With HISS, we obtain for a (001)-oriented surface of orthorhombic Fr4RbBr5 (Immm, no. 71) (12.8 Å film) (remark: doubtful: it includes the strain energy of another functional's geometry) a surface energy σ of 0.17 J m-2.